DFT results

We ran rev-vdW-DF2 on Mo(NH₃)P(PF₃)₂/β-Mo₂N(001) (mixed Mo/N termination) and found that its q_Bader(ads) is -0.98 e, its adsorbate-induced work function change, one adsorbate per 1.62 nm² is -0.04 eV and its highest unscaled harmonic adsorbate frequency ω_max is 3455 cm⁻¹.
When the uptake of C₃H₂O₄²⁻ by [Al(C₃H₂O₄)₂(H₂O)₂]⁻ in aqueous solution, yielding [Al(C₃H₂O₄)₃]³⁻ + 2 H₂O (ligand, in any protonation state: malonate) is calculated with ωB97M-V/SMD//B3LYP-D4 with no outer waters (remark: this method missed its lab check; the method's mean absolute error on like measurements is 9.3 log units), the lg K for complex formation at 25 °C is 12.7 and the standard-state reaction Gibbs free energy (25 °C) is -72.4 kJ/mol.
When atomic O adsorbed on Ru(10-15) precovered with 1.8 acac per nm² (1.69 nm² cell, acac: acetylacetonate) is calculated with optB88-vdW//rev-vdW-DF2 (remark: the same calculation in rev-vdW-DF2 missed its lab check on clean surfaces), the formation energy w.r.t. H₂O(g) + H₂(g) is -1.02 eV.
We ran r²SCAN on H_i near the o-Hf₀.₅Zr₀.₅O₂(100)/a-Al₂O₃ interface (3.6 Å inside a-Al₂O₃ from interface 1, coordinated by 1 O (q = +1) or 2 Al (q = -1)) (remark: one site in one model; shallow levels aren't counted; includes a wider rearrangement of the stack) and found that its thermodynamically stable charge state at E_F = E_VBM of orthorhombic Hf₀.₅Zr₀.₅O₂ is 1 e and its stable charge q for E_F at the CBM of orthorhombic Hf₀.₅Zr₀.₅O₂ is -1 e.
We ran GGA-PBEsol on the band of the Si-H stretch of SiH bonded to two Si and Sn (one mode per cell) at the reacting site after the step H* + H* → H2(g) (at neighbouring atoms of two dimers in one row (Si-H and Sn-H)) on Si(001)-(2×1) surface covered with adsorbed hydrogen (slab model with a cell area of 2.4 nm²) (remark: the product may have lower forms) and found that its band position (harmonic approximation) is 2073 cm⁻¹.
When the decomposition of adsorbed SiI₂ to adsorbed SiI and adsorbed I on silicon-terminated TaSi₂(101̄2) with 15.7 preadsorbed silicon atoms per square nanometer (periodic surface cell of 1.53 square nanometres) is calculated with harmonic transition-state theory on RPBE//rev-vdW-DF2 (remark: the surface itself rearranges; the layer rearranges into a lower form than its reference; the barrier may be too high, as the path starts above the reactants' lowest state; counts from the reactant's rearranged layer; the top may be too high, as its layer is in a higher form than the reactant's; the layer is metastable), the log10 k_f(200 °C) in s⁻¹ is 8.0, the log10 k_f(300 °C) in s⁻¹ is 8.8, the log10 k_f(400 °C) in s⁻¹ is 9.4 and the log10 of the backward rate constant in site⁻¹ s⁻¹ at 300 °C and unit coverages is 6.8.
When near-interfacial V_O defect with one N atom added, a-HfO₂ on a-InGa₃Zn₂O₈ (1.4 Å into the a-InGa₃Zn₂O₈ from interface 1) is calculated with HSE (remark: one site in one model; the glass itself may hold the carrier; includes a wider rearrangement of the stack; this method missed its lab check), the Fermi level above the amorphous InGa₃Zn₂O₈ VBM at which charge states +1 and -1 have equal formation energy is 2.72 eV.
We ran r²SCAN on an extra Sn atom in amorphous Si2N2O (charge +2, mean over cells' lowest sites) (remark: this method missed its lab check; a learned potential made the glass; the guest binds to a flaw of the glass in some cells) and found that its shortest Sn–X distance (X = any atom) is 2.14 Å.
We ran optB86b-vdW on r2SCAN geometries on vacancy-mediated migration of Ru in trigonal Ni₂Al₃ (P3̄m1, No. 164) (occupying the Al lattice site, associated with a missing Al atom) (remark: not checked against measurements; activation energies built on it missed their lab check) and found that its activation energy for migration within the (001) plane is 1.38 eV, its E_m (3D), upper bound is 1.45 eV and its energy of the highest solute–vacancy exchange transition state above the lowest-energy solute–vacancy pair is 1.40 eV.
When I-substituted 2H-MoSe₂ (P63/mmc, 1% of Se replaced, N_I = 3.2×10²⁰ cm⁻³) (bulk layered compound, periodic impurities in the neutral charge state, lattice vectors from r2SCAN+rVV10 before doping, SOC off) is calculated with TASK on r2SCAN+rVV10 geometries (remark: not checked against measurements; its carriers are neither clearly free nor bound; the conduction band edge is ill-defined), the energy shift upon doping of the lowest majority-spin level of the split conduction band minimum is -0.144 eV, the spectral weight of the lowest sublevel of the split conduction band edge (majority spin) is 37 %, the doping-induced shift of the second-lowest sublevel of the split conduction band edge (majority spin) is 0.008 eV and the spectral weight of the second-lowest CBM-derived level (majority spin) is 55 %.
When a Mn-on-Si substitution in 3C-SiC (F4̄3m, No. 216) (3C polytype, charge 0, spin 3/2, about Cs symmetry, nucleus: C with 3 Si at 1.85 to 1.89 Å and 1 Mn at 1.97 Å, 1.97 Å from the atom with the most spin) is calculated with HSE, the ¹³C hyperfine A-tensor eigenvalue closest to zero is -13.3 MHz, the ¹³C hyperfine principal value A_2 (intermediate in magnitude) is -16.2 MHz, the principal ¹³C hyperfine coupling constant of largest magnitude is -25.0 MHz and the core-polarization contribution to the ¹³C isotropic hyperfine coupling constant is 5.59 MHz.
When an Au-on-Ti substitution in tetragonal SrTiO₃ (I4/mcm, No. 140) (charge 0, spin 1/2, about C1 symmetry, nucleus: O with 1 Ti at 1.95 Å, 1 Au at 1.99 Å and 3 Sr at 2.63 to 2.81 Å, 1.99 Å from the atom with the most spin) is calculated with DD-PBE0 on HSE06 geometries (remark: this charge is never the stable one; some of the distortion may be the host's own), the isotropic ¹⁷O HFCC is -13.7 MHz, the ¹⁷O anisotropic HFCC A_aniso (A∥ = A_iso + 2A_aniso) is -4.58 MHz, the electric quadrupole interaction constant eQV_zz/h of O-17 is -8.01 MHz and the atomic spin population (Voronoi partitioning) is 0.024 electrons.